Formula; Space group; Case; Functional; Result
Al3PAsSb; Imm2; (010) surface, 8.2 Å film; HSE06 hybrid DFT; calculated lowest direct bandgap 1.811 eV
Sn3Si11C2; Cm; -; DFT (PBEsol); mean atomic volume 19 Å³ per atom